Calculated properties

## tetragonal AuCoP (P4/nmm)
N12 results
remark: doubtful: it relaxed to a cell whose proportions differ from the given one's by over 8%
formation enthalpy: -0.29 eV atom⁻¹

## tetragonal Ag<sub>2</sub>Lu (I4/mmm)
rVV10 results
formation enthalpy: -0.32 eV atom⁻¹

## orthorhombic AgAsNa<sub>2</sub> (Cmcm)
PET-OMAD-S+D3(BJ) (machine-learned potential) results
formation enthalpy: -0.35 eV atom⁻¹

## cubic AuBaCaP (F-43m)
DFT-PBEsol results
formation enthalpy: -0.85 eV atom⁻¹

## rhombohedral CGaNb<sub>2</sub> (R3m)
DFT-PBEsol results
formation enthalpy: -0.61 eV atom⁻¹

## Ge4O2SBr2 (C2/m)
MACE-MPA-0 (machine-learned potential) results
formation enthalpy: -0.83 eV atom⁻¹

## cubic Al<sub>8</sub>NiPt<sub>3</sub> (Pm-3m)
MS-B86bl results
formation enthalpy: -0.80 eV atom⁻¹

## orthorhombic AsMg<sub>2</sub>Ni<sub>4</sub>P<sub>3</sub> (Amm2)
DFT-PBEsol results
formation enthalpy: -0.55 eV atom⁻¹

## tetragonal PPd<sub>2</sub>SiSr (I4mm)
DFT-PBEsol results
formation enthalpy: -0.88 eV atom⁻¹

## trigonal Nb<sub>2</sub>S<sub>8</sub>WZr (P3m1)
HSE06+D3(BJ) results
formation enthalpy: -1.24 eV atom⁻¹

## monoclinic HgMgSn<sub>2</sub>Te<sub>4</sub> (P2/m)
DFT (LDA) results
remark: doubtful: it includes the strain energy of another functional's geometry
formation enthalpy: -0.35 eV atom⁻¹

## Rb5CuO2Te (P4/mmm)
DFT-PBEsol results
formation enthalpy: -1.05 eV atom⁻¹

## rhombohedral PdPt<sub>2</sub>Sb<sub>2</sub> (R-3m)
r2SCAN-L results
remark: doubtful: it includes the strain energy of another functional's geometry
formation enthalpy: -0.37 eV atom⁻¹

## trigonal NSc<sub>6</sub>Sn<sub>2</sub> (P-3m1)
DFT-HSE06 results
remark: doubtful: it includes the strain energy of another functional's geometry
formation enthalpy: -0.89 eV atom⁻¹

## orthorhombic AlAs<sub>2</sub>B<sub>3</sub>P<sub>2</sub> (Cmm2)
PET-MAD-S 1.6 (machine-learned potential) results
formation enthalpy: -0.13 eV atom⁻¹

## monoclinic Pb<sub>2</sub>S<sub>3</sub>Sn<sub>2</sub>Te (Cm)
DFT-HSE06 results
formation enthalpy: -0.41 eV atom⁻¹